Computed values

* Al (space group Fm-3m, cubic), (111) cleavage through a layer of substitutional Ti on Al sites, 3.63 Ti per nm² or 1 per 4 primitive cells of the plane, neutral cell, cut between atomic planes 2.30 Å apart: r2SCAN+rVV10 on r2SCAN geometries (remark: not checked against measurements) relaxed W_sep (total for the two surfaces) 2.40 J/m^2
* Fe (space group Im-3m, cubic), (110) cleavage through a layer of substitutional Sn on Fe sites, 4.55 Sn per nm² or 1 per 4 primitive cells of the plane, neutral cell, cut between atomic planes 1.97 Å apart: r2SCAN on rescaled PBEsol geometries (remark: not checked against measurements) relaxed W_sep (total for the two surfaces) 3.69 J/m^2
* Ru (space group P63/mmc, hexagonal), (10-10) cleavage, cut between atomic planes 1.56 Å apart: RPBE on rescaled r2SCAN geometries (remark: not checked against measurements; may be of another magnetic state) relaxed cleavage energy (sum over both faces, 1×1 cell) 5.43 J/m^2, unrelaxed work of separation (both surfaces combined) 5.59 J/m^2, critical stress σ_c for rigid cleavage, estimated at the r²SCAN peak-stress opening 39.1 GPa
* ZrC (space group Fm-3m, cubic), (110) cleavage, cut between atomic planes 1.67 Å apart, with Zr and C outermost on both sides: DFT (r2SCAN) (remark: not checked against measurements) relaxed cleavage energy (sum over both faces, 1×1 cell) 6.94 J/m^2, unrelaxed work of separation (both surfaces combined) 7.56 J/m^2, critical cleavage stress σ_c for rigid separation 45.3 GPa, opening δ at σ_max 0.6 Å, rigid W_sep per broken bond 1.85 eV
* BN (space group P63/mmc, hexagonal), (0001) cleavage, layered hexagonal structure, cut between atomic planes 3.26 Å apart, with B and N outermost on both sides: optB88-vdW on rescaled r2SCAN+rVV10 geometries (remark: not checked against measurements) relaxed cleavage energy (sum over both faces, 1×1 cell) 0.444 J/m^2, unrelaxed work of separation (both surfaces combined) 0.444 J/m^2, maximum of the rigid traction-separation curve, estimated at the opening of the r2SCAN+rVV10 maximum 2.33 GPa
* TaN (space group Fm-3m), cleavage on the (100) plane, cut between atomic planes 2.20 Å apart, with Ta and N outermost on both sides, reconstructed in a cell of 4.40 × 4.40 Å: r2SCAN+rVV10 on r2SCAN geometries (remark: not checked against measurements; in r2SCAN the structure is unstable, or nearly so, even before it's strained; may depend on the slab's thickness; r2SCAN probably overstates the clean faces' magnetism) ideal work of separation to form two relaxed surfaces in the most favorable configuration found with r2SCAN 2.37 J/m^2
* Mo (space group Im-3m), cleavage on the (111) plane, cut between atomic planes 0.91 Å apart: r2SCAN+rVV10 on r2SCAN geometries (remark: not checked against measurements) relaxed cleavage energy (sum over both faces, 1×1 cell) 7.11 J/m^2, unrelaxed work of separation (both surfaces combined) 7.94 J/m^2, critical stress σ_c for rigid cleavage, estimated at the r²SCAN peak-stress opening 44.4 GPa
* Co (space group P63/mmc, hexagonal), (0001) cleavage through a layer of interstitial H, 6.37 H per nm² or 1 per 3 primitive cells of the plane, neutral cell, cut between atomic planes 1.98 Å apart: RPBE on rescaled PBEsol geometries (remark: not checked against measurements) relaxed W_sep (total for the two surfaces) 3.15 J/m^2
* TiN (space group Fm-3m, cubic), (110) cleavage, with a stepped cut in a cell of 4.23 × 5.98 Å: r2SCAN+rVV10 on r2SCAN geometries (remark: not checked against measurements; r2SCAN probably overstates the clean faces' magnetism) ideal work of separation to form two relaxed surfaces in the most favorable configuration found with r2SCAN 5.20 J/m^2
* TiSi2 (space group Fddd), cleavage on the (101) plane, C54 structure, axes b < a < c, cut between atomic planes 1.03 Å apart, with Si outermost on both sides: RPBE on rescaled r2SCAN geometries (remark: not checked against measurements) relaxed cleavage energy (sum over both faces, 1×1 cell) 3.52 J/m^2, unrelaxed work of separation (both surfaces combined) 3.74 J/m^2, critical stress σ_c for rigid cleavage, estimated at the r²SCAN peak-stress opening 28.8 GPa
* Au (space group Fm-3m), cleavage through a sheet of In on Au sites in the (111) plane, 3.39 In per nm² or 1 per 4 primitive cells of the plane, neutral cell, cut between atomic planes 2.38 Å apart: DFT (r2SCAN) (remark: not checked against measurements) relaxed W_sep (total for the two surfaces) 1.469 J/m^2
* NaCl (space group Fm-3m, cubic), (110) cleavage, with a stepped cut in a cell of 5.60 × 7.92 Å: PBEsol on rescaled r2SCAN geometries (remark: not checked against measurements) ideal work of separation to form two relaxed surfaces in the most favorable configuration found with r2SCAN 0.554 J/m^2